HSE06 ΔSCF on r²SCAN+rVV10 geometries gives a C atom (in a molecule with no bond to the surface; bonded to 2 H and 2 C; one of 2 alike) of intact adsorbed 3-hexyne on silanol-terminated SiO2 (α-cristobalite, (101) face) with 4.9 single ≡Si–OH sites per nm² (coverage 0.61 × 10¹⁴ cm⁻²) (remark: not checked against measurements) a core-level C 1s binding-energy shift (relative to C bonded to 2 H and 2 C in gaseous hexyne) of -0.32 eV.